| Compound | Space group | Functional | Remark | top zone-centre optical mode [1/cm] |
|---|---|---|---|---|
| tetragonal Al3Y6O2 | I4/mmm, no. 139 | SevenNet-l3i5 (machine-learned potential) | without LO-TO splitting | 278 |
| tetragonal CuBa2LiO4 | P4/mmm, no. 123 | N12 | without LO-TO splitting | 527 |
| orthorhombic W3V2O12 | Pbcn, no. 60 | DFT (PBEsol) | without LO-TO splitting | 963 |
| triclinic C4H12Br6O4Ta2 | P-1, no. 2 | rVV10 | without LO-TO splitting | 3081 |
| monoclinic Ga4SeS3 | Cm, no. 8 | PET-MAD-S 1.6+D3(BJ) (machine-learned potential) | without LO-TO splitting | 366 |
| orthorhombic HgHf2C | Cmcm, no. 63 | PET-OMAD-S (machine-learned potential) | without LO-TO splitting | 602 |
| tetragonal Ni3Ti5 | P4/mmm, no. 123 | SevenNet-0 (machine-learned potential) | without LO-TO splitting | 252 |
| tetragonal AlCd2CuTe4 | I-42m, no. 121 | GAM | without LO-TO splitting | 264 |
| NaTlIn2ICl3 | Pm | DFT (PBEsol) | without LO-TO splitting | 194 |
| monoclinic Ni2Pd | C2/m, no. 12 | PET-OMat-S (machine-learned potential) | without LO-TO splitting | 259 |
| tetragonal BiCu2AgSe4 | I-42m, no. 121 | DFT (PBEsol) | without LO-TO splitting | 206 |
| monoclinic SnTi2Ba2O8 | C2/m, no. 12 | DFT (PBEsol) | without LO-TO splitting | 654 |